Simulation summary

At the r2SCAN meta-GGA level, Nb3MnC [#63] shows a G-modulus of 101 GPa and a modulus of elasticity in tension of 251 GPa.